DFT results

bare Si(100), with buckled dimers (p(2×2)) versus amorphous Si2N2O with 1.7 NH2, 3.4 OH and 3.4 NH per nm², initial uptake of SiH3Cl with no inhibitor, precursor pressure at the surface 10 Pa | transition-state theory on optB88-vdW//r2SCAN+rVV10 (no better than guessing on published processes) (remark: r2SCAN+rVV10 missed its lab check on sticking probabilities; first steps on ideal surfaces, not a film's selectivity; one patch of a glass that a learned potential made; the slab has a lower form; this approach missed its lab check on selectivity) | log10 of the ratio of the uptake rate on bare Si to that on Si2N2O at 400 °C: 4.1 | log10 of the ratio of the uptake rate on bare Si to that on Si2N2O at 500 °C: 3.5 | log10 of the ratio of the uptake rate on bare Si to that on Si2N2O at 600 °C: 2.4